Computed values

We ran mBEEF on a Pb atom occupying an In lattice site (PbIn) (site 2 of 2) in InGa2N2As [P3m1, trigonal] (1 in every 8 substituted) and found that its calculated energy separation between the highest filled and lowest empty states is 0.000 eV.
We ran HSE06 hybrid DFT on a Sb atom occupying a Sn lattice site (SbSn) in PbCdSn2Te4 [P-1, triclinic] (1 in every 8 substituted) and found that its calculated energy separation between the highest filled and lowest empty states is 0.000 eV.
We ran N12 on a neutral S-on-Bi antisite (SBi) in MnBiS2Cl [Pnma, orthorhombic] (supercell of 40 atoms) (remark: not the ground state) and found that its calculated energy separation between the highest filled and lowest empty states is 0.000 eV.
When VNbO4 [C2/c] is calculated with HSE06 hybrid DFT, the calculated energy separation between the highest filled and lowest empty states is 1.772 eV and the largest local magnetic moment (spin contribution) is 1.597 Bohr magnetons.
We ran r2SCAN meta-GGA on B substituting for C (site 4 of 6) in PbSi2C3 [P3m1] (16.7% B) and found that its calculated energy separation between the highest filled and lowest empty states is 0.000 eV.
We ran DFT (PBEsol) on a P atom occupying a Sb lattice site (PSb) (site 2 of 4) in In4AlAsSb4 [Imm2, orthorhombic] (1 in every 12 substituted) and found that its calculated energy separation between the highest filled and lowest empty states is 0.000 eV.
When a Te atom occupying a Se lattice site (TeSe) in stannite Cu2CdSnSe4 [I-42m, tetragonal] (1 in every 16 substituted) is calculated with HSE06 hybrid DFT, the calculated energy separation between the highest filled and lowest empty states is 0.609 eV.
When C substituting for N (next to 2 Al, 1 Ga and 1 In) in InGaAl3N5 [Cm] (1 in 15) is calculated with HSE06 hybrid DFT (remark: doubtful), the calculated energy separation between the highest filled and lowest empty states is 1.144 eV.
We ran HSE06 hybrid DFT on a C atom occupying a S lattice site (CS) (3-fold site) in chalcostibite CuSbS2 (12.5% C substitution) and found that its calculated energy separation between the highest filled and lowest empty states is 0.000 eV.
We ran HSE06 hybrid DFT on a Sb atom occupying a P lattice site (SbP) in HgAsP [R3m, rhombohedral] (1 in every 16 substituted) and found that its calculated energy separation between the highest filled and lowest empty states is 0.128 eV.
We ran SCAN on a neutral In monovacancy (VIn) (site 2 of 4) in In2AlAs2Sb [P1, triclinic] (supercell of 24 atoms) and found that its calculated energy separation between the highest filled and lowest empty states is 0.000 eV.
When Ir substituting for In in InGaZnO4 [R3m] (1 in 7) is calculated with DSH, the calculated energy separation between the highest filled and lowest empty states is 2.916 eV.
When a Ta atom occupying a Nb lattice site (TaNb) (site 5 of 5) in Nb2AsP [C2, monoclinic] (1 in every 16 substituted) is calculated with rev-vdW-DF2 (remark: doubtful: the k-points may have missed a band edge, or a crossing of bands), the calculated energy separation between the highest filled and lowest empty states is 0.076 eV.
We ran HSE06 hybrid DFT on a Mg atom occupying an In lattice site (MgIn) (site 8 of 8) in In8PAs3Sb4 [Pmm2, orthorhombic] (1 in every 16 substituted) and found that its calculated energy separation between the highest filled and lowest empty states is 0.000 eV.
When a Ti atom occupying a Ca lattice site (TiCa) in Ca3Bi2Sb [P63/mcm, hexagonal] (16.7% Ti substitution) is calculated with r2SCAN meta-GGA, the calculated energy separation between the highest filled and lowest empty states is 0.000 eV.
When a neutral Hg monovacancy (VHg) (site 4 of 7) in Hg7Se3Te4 [Cm, monoclinic] (supercell of 42 atoms) is calculated with HSE06 hybrid DFT, the calculated energy separation between the highest filled and lowest empty states is 0.000 eV.
We ran HSE12 on a neutral W monovacancy (VW) (site 2 of 2) in CuInW2O8 [P2, monoclinic] (supercell of 24 atoms) and found that its calculated energy separation between the highest filled and lowest empty states is 0.942 eV, its total magnetic moment per cell is 2 Bohr magnetons and its largest local magnetic moment (spin contribution) is 0.834 Bohr magnetons.
We ran HLE17 on a neutral Sb-on-Cd antisite (SbCd) in CsKCd2Sb2 [P-3m1, trigonal] (supercell of 24 atoms) (remark: doubtful: the moment doesn't fit the electron count, so bands are partly filled on this k-mesh) and found that its calculated energy separation between the highest filled and lowest empty states is 0.000 eV.
We ran HSE06 hybrid DFT on a neutral As-on-Ca antisite (AsCa) in CaScAsO [Pmma, orthorhombic] (supercell of 32 atoms) and found that its calculated energy separation between the highest filled and lowest empty states is 0.000 eV.
When a neutral Se-on-Sn antisite (SeSn) (site 2 of 3) in Sn3Ge5Se3Te5 [Pm, monoclinic] (supercell of 32 atoms) is calculated with r2SCAN meta-GGA, the calculated energy separation between the highest filled and lowest empty states is 0.000 eV.
We ran BLYP on a neutral Ge interstitial in GeSi2 [Pm] (24-atom cell) and found that its calculated energy separation between the highest filled and lowest empty states is 0.000 eV.
When Al substituting for Fe in BaLa2FeS5 [I4/mcm] (1 in 4) is calculated with HSE06 hybrid DFT, the calculated energy separation between the highest filled and lowest empty states is 0.069 eV, the total magnetic moment per cell is 11 Bohr magnetons and the largest local magnetic moment (spin contribution) is 3.395 Bohr magnetons.
We ran PBEsol+D3(BJ) on BiInSb6Te12 [P1] and found that its calculated energy separation between the highest filled and lowest empty states is 0.152 eV.
We ran BEEF-vdW on BeHg3Te4 [Amm2, orthorhombic] (remark: doubtful: the k-points may have missed a band edge, or a crossing of bands) and found that its calculated energy separation between the highest filled and lowest empty states is 0.081 eV.
We ran HSE06 hybrid DFT on a F atom occupying an O lattice site (F_O) (4-fold site) in KVS2O8 [R-3, rhombohedral] (1 in every 32 substituted) and found that its calculated energy separation between the highest filled and lowest empty states is 0.120 eV, its total magnetic moment per cell is 9 Bohr magnetons and its largest local magnetic moment (spin contribution) is 1.938 Bohr magnetons.
When InGa5Sb6 [R3, rhombohedral] is calculated with HSEsol+SOC, the calculated energy separation between the highest filled and lowest empty states is 0.167 eV.
We ran HSE06 hybrid DFT on the neutral F interstitial (F_i) in Ca2OsInO6 [P21/c, monoclinic] (supercell of 40 atoms) (remark: not the ground state) and found that its calculated energy separation between the highest filled and lowest empty states is 0.756 eV, its total magnetic moment per cell is 11 Bohr magnetons and its largest local magnetic moment (spin contribution) is 1.663 Bohr magnetons.
When ZrI2Cl [Amm2, orthorhombic] is calculated with HISS, the calculated energy separation between the highest filled and lowest empty states is 1.308 eV.
We ran HSE06 hybrid DFT on a Cu atom occupying a Si lattice site (CuSi) in HfPtSi [Pnma, orthorhombic] (1 in every 8 substituted) and found that its calculated energy separation between the highest filled and lowest empty states is 0.000 eV.
When Cd2Hg2STe3 [P3m1, trigonal] is calculated with HSE06 hybrid DFT, the calculated energy separation between the highest filled and lowest empty states is 0.077 eV.
When a Br atom occupying a F lattice site (BrF) in KFeFCl2 [P4/mmm, tetragonal] (1 in every 6 substituted) is calculated with PBE0, the calculated energy separation between the highest filled and lowest empty states is 4.534 eV, the total magnetic moment per cell is 0.000 Bohr magnetons and the largest local magnetic moment (spin contribution) is 3.554 Bohr magnetons.
When a Pb atom occupying a Ga lattice site (PbGa) (next to 1 As, 2 P and 1 Sb) in Ga3PAsSb [Pmn21, orthorhombic] (1 in every 12 substituted) is calculated with HSE06 hybrid DFT, the calculated energy separation between the highest filled and lowest empty states is 0.000 eV.